Computed values

Within r2SCAN meta-GGA, an O vacancy (charge +2) in amorphous InGaZnO4 of low density (5.53 g/cm³) (remark: not checked against measurements; a learned potential made the glass; with the core hole its sign may differ; some sites include a lasting rearrangement of the glass) is found to have a site-to-site 1σ variation in the initial-state O 1s CLS for 33 sites, each an average over O within 4 Å of the defect, relative to the same atoms without the defect of 0.15 eV.
An O vacancy holding one H (charge +1) in amorphous In-Ga-Zn oxide (In:Ga:Zn = 2:1:2) was studied in r2SCAN meta-GGA (remark: not checked against measurements; a learned potential made the glass; with the core hole its sign may differ; some sites include a lasting rearrangement of the glass), where its site-to-site 1σ variation in the initial-state O 1s CLS for 21 sites, each an average over O within 4 Å of the defect, relative to the same atoms without the defect equals 0.09 eV.